DFT results

PBEsol on HSE06 geometries predicts that a complex of a substitutional Cl impurity at the C site and a substitutional vanadium impurity at the Si site in 4H-silicon carbide (4H polytype, charge -1, spin 3/2, on the hexagonal site of C and the hexagonal site of Si, about Cs symmetry, nucleus: Si with 4 C at 1.84 to 1.91 Å, 2.78 Å from the atom with the most spin) (remark: the isotropic part lacks core polarization) has a ²⁹Si isotropic hyperfine coupling constant of -12.1 MHz and an anisotropic ²⁹Si hyperfine constant b (A∥ = a + 2b) of 0.82 MHz.
PBEsol on HSE06 geometries predicts that a nearest-neighbor C_Si–In_Si pair in diamond cubic silicon (Fd-3m, #227) (charge 0, spin 1/2, about Cs symmetry, nucleus: Si with 4 Si at 2.34 to 2.36 Å, 3.77 Å from the atom with the most spin, mean of 2 alike) (remark: the cell is far too small for this state; the isotropic part lacks core polarization) has a ²⁹Si isotropic hyperfine coupling constant of -2.27 MHz and an anisotropic ²⁹Si hyperfine constant b (A∥ = a + 2b) of -1.79 MHz.